{"compound": "SWSe/SeWS bilayer of Janus WSSe in the AbA BcB configuration", "system": "biaxial strain of +2%, stacking sequence read from the bottom up, capital letters denote anions", "method": "rev-vdW-DF2", "remark": "not checked against measurements", "change in electrostatic potential from the bottom vacuum to the top vacuum [mV]": -47.4, "rigid-layer shear mode frequency [cm⁻¹]": 15.7, "layer-breathing mode (LBM) frequency for rigid layers [cm⁻¹]": 27.0, "energy splitting of the two highest occupied bands at K [meV]": 59, "average electrostatic potential at the top-layer atoms relative to the bottom-layer atoms [mV]": -46.0}
{"compound": "ZrSSe (Se-Zr-S from the top) on PtSe2 halfway between AbC AbC and AbC BcA stacking", "system": "stacking listed bottom to top, anions in uppercase, layers strained to a common in-plane lattice constant", "method": "optB86b-vdW", "remark": "not checked against measurements", "change in electrostatic potential from the bottom vacuum to the top vacuum [mV]": -90.3}
{"compound": "bilayer of GaSe-type Ga2SSe (S-Ga-Ga-Se from the bottom) on GaSe in AbbA CbbC stacking", "system": "stacking listed bottom to top, anions in uppercase, layers strained to a common in-plane lattice constant", "method": "HSE06-D3(BJ) on r2SCAN+rVV10 geometries", "remark": "not checked against measurements", "change in electrostatic potential from the bottom vacuum to the top vacuum [mV]": 212.9}
{"compound": "a bilayer of PtSSe (Se-Pt-S from the bottom) on SnS2 in AbC BcA stacking", "system": "sites lettered from the bottom, anions in capitals, strained to a common lattice", "method": "HSE06-D3(BJ) on r2SCAN+rVV10 geometries", "remark": "not checked against measurements", "change in electrostatic potential from the bottom vacuum to the top vacuum [mV]": -773.8}
{"compound": "a bilayer of ZrSSe (Se-Zr-S from the bottom) on HfSe2 in AbC CbA stacking", "system": "sites lettered from the bottom, anions in capitals, strained to a common lattice", "method": "optB86b-vdW", "remark": "not checked against measurements", "change in electrostatic potential from the bottom vacuum to the top vacuum [mV]": 9.5}
{"compound": "bilayer of GaSe-type GaInS2 (S-In-Ga-S from the bottom) on GaSe midway between AbbA BccB and AbbA CaaC stacking", "system": "stacking listed bottom to top, anions in uppercase, layers strained to a common in-plane lattice constant", "method": "HSE06-D3(BJ) on r2SCAN+rVV10 geometries", "remark": "not checked against measurements", "change in electrostatic potential from the bottom vacuum to the top vacuum [mV]": 368.6}